Simulation summary

| Compound | Symmetry | System | Functional | Remark | Result |
|---|---|---|---|---|---|
| IrPtNi2Si4 | Pm, monoclinic | -1.2% biaxial strain parallel to (100) | DFT (PBEsol) | - | DOS within ~0.2 eV of E_F 0.263 states/eV per atom; strain energy E_s 4.214 meV per atom; average in-plane normal stress (+ tensile, − compressive) -3.975 GPa |
| AuZn2Ga2 | Ccc2, orthorhombic | fixed AuZn2Sn2 cell | DFT (PBE) | doubtful: a control may not isolate what it is meant to, or may not be quite as described | DOS within ~0.2 eV of E_F 0.461 states/eV per atom |
| Fe2Pt3Ni | P2/m, monoclinic | +3% [001]/[010] shear strain | DFT (PBEsol) | - | DOS within ~0.2 eV of E_F 0.970 states/eV per atom; spin polarisation of the electronic states near the Fermi level -54.41 %; largest local spin magnetic moment μ_spin 3.031 μB |
| NbPtS4 | P2/m, monoclinic | under an applied pressure of 2 GPa | PBE+D3(BJ) | - | DOS within ~0.2 eV of E_F 0.627 states/eV per atom |
| ScSbSeTe2 | R3m, rhombohedral | (0001) in-plane biaxial strain of -3%, no out-of-plane cell relaxation | r²SCAN+rVV10 | doubtful | DOS within ~0.2 eV of E_F 0.029 states/eV per atom |
| VMoN2 | P63/mmc | +1.6% biaxial strain in the (0001) plane | DFT (PBEsol) | - | DOS within ~0.2 eV of E_F 0.320 states/eV per atom; strain energy E_s 10.80 meV per atom; average in-plane normal stress (+ tensile, − compressive) 11.32 GPa |
| LiAuMoCl6 | R3 | - | DFT (LDA) | - | DOS within ~0.2 eV of E_F 0.545 states/eV per atom; spin polarisation of the electronic states near the Fermi level 99.83 %; largest local spin magnetic moment μ_spin 1.507 μB |
| SbAs7 | Pm, monoclinic | +1.5% biaxial strain parallel to (100) | DFT (LDA) | doubtful | DOS within ~0.2 eV of E_F 0.107 states/eV per atom |
| Ge9Sn | R3m, rhombohedral | - | DFT (PBEsol) | doubtful | DOS within ~0.2 eV of E_F 0.047 states/eV per atom |
| VZrC2 | R-3m | - | DFT (LDA) | - | DOS within ~0.2 eV of E_F 0.457 states/eV per atom; ⟨v_F⟩ 3.912 10⁵ m/s |
| rocksalt zirconium mononitride | Fm-3m, cubic | - | DFT (PBE) | - | DOS within ~0.2 eV of E_F 0.328 states/eV per atom; ⟨v_F⟩ 10.31 10⁵ m/s |
| GdPtHgZn | F-43m, cubic | - | DFT (PBE) | - | DOS within ~0.2 eV of E_F 0.571 states/eV per atom; ⟨v_F⟩ 6.876 10⁵ m/s; spin polarisation of the electronic states near the Fermi level -1.76 %; largest local spin magnetic moment μ_spin 6.799 μB |
| Fe2Co3Ni3 | P-4m2, tetragonal | - | PW91 | - | DOS within ~0.2 eV of E_F 0.772 states/eV per atom; spin polarisation of the electronic states near the Fermi level -60.86 %; largest local spin magnetic moment μ_spin 2.839 μB |
| LiPt2Sn | Fm-3m, cubic | - | optB88-vdW | - | DOS within ~0.2 eV of E_F 0.454 states/eV per atom; ⟨v_F⟩ 7.740 10⁵ m/s |
| ZrW2Mo | P2/m, monoclinic | under an applied pressure of 10 GPa | DFT (PBE) | - | DOS within ~0.2 eV of E_F 0.727 states/eV per atom; ⟨v_F⟩ 5.270 10⁵ m/s |
| AuAlO2 | P3m1, trigonal | - | r²SCAN+rVV10 | doubtful | DOS within ~0.2 eV of E_F 0.370 states/eV per atom |
| ZrTiSi2 | Pmn21, orthorhombic | +2% biaxial strain parallel to (010) | DFT (PBE) | - | DOS within ~0.2 eV of E_F 0.312 states/eV per atom; strain energy E_s 10.54 meV per atom; average in-plane normal stress (+ tensile, − compressive) 5.066 GPa |
| WMo | R-3m, rhombohedral | under an applied pressure of 3 GPa | DFT (PBEsol) | - | DOS within ~0.2 eV of E_F 0.752 states/eV per atom; ⟨v_F⟩ 6.904 10⁵ m/s |
| MnCoB4 | Pmm2, orthorhombic | +2.4% biaxial strain parallel to (001) | DFT (r2SCAN) | - | DOS within ~0.2 eV of E_F 0.244 states/eV per atom |
| Fe2Pd3 | I4/mmm, tetragonal | - | DFT (PBE) | - | DOS within ~0.2 eV of E_F 0.983 states/eV per atom; spin polarisation of the electronic states near the Fermi level -73.13 %; largest local spin magnetic moment μ_spin 3.158 μB |
| LiPdSi2 | Cmcm, orthorhombic | - | DFT (r2SCAN) | - | DOS within ~0.2 eV of E_F 0.380 states/eV per atom |
| TaWS4 | - | freestanding sheet, uniaxial Δa/a_0 = +4.5%, with a the shortest lattice vector | DFT (PBEsol) | - | DOS within ~0.2 eV of E_F 0.388 states/eV per atom |
| MoPtSi | F-43m, cubic | - | DFT (PBEsol) | - | DOS within ~0.2 eV of E_F 1.310 states/eV per atom; ⟨v_F⟩ 2.405 10⁵ m/s |
| HfZr | P-6m2, hexagonal | -4.5% biaxial strain parallel to (0001) | DFT (PBEsol) | - | DOS within ~0.2 eV of E_F 1.036 states/eV per atom; ⟨v_F⟩ 3.173 10⁵ m/s; strain energy E_s 51.76 meV per atom; average in-plane normal stress (+ tensile, − compressive) -8.172 GPa |
| SrBaNb2O6 | P4/mmm, tetragonal | - | DFT (LDA) | - | DOS within ~0.2 eV of E_F 0.241 states/eV per atom |
| TaNb3Si3Ge | Pm, monoclinic | - | SCAN | - | DOS within ~0.2 eV of E_F 0.370 states/eV per atom |
| HfZrC2 | R-3m, rhombohedral | +3.38% [1-100]/[11-20] shear strain | DFT (r2SCAN) | - | DOS within ~0.2 eV of E_F 0.132 states/eV per atom |
| ScTaN2 | P63/mmc, hexagonal | +1.5% [0001]/[1-100] shear strain | DFT (PBE) | - | DOS within ~0.2 eV of E_F 0.018 states/eV per atom |
| Pt3Ni3Ge2Si | Pm, monoclinic | -4.5% biaxial strain parallel to (001) | DFT (r2SCAN) | - | DOS within ~0.2 eV of E_F 0.241 states/eV per atom |
| SrCaRu2O6 | Amm2, orthorhombic | uniaxial strain ε = -0.8% along [001] | AM05 | - | DOS within ~0.2 eV of E_F 0.666 states/eV per atom |
| Pd5TlAs | P4/mmm, tetragonal | - | DFT (PBE) | - | DOS within ~0.2 eV of E_F 0.161 states/eV per atom |
| CoPt2Si6 | P-3m1 | - | DFT (r2SCAN) | - | DOS within ~0.2 eV of E_F 0.162 states/eV per atom |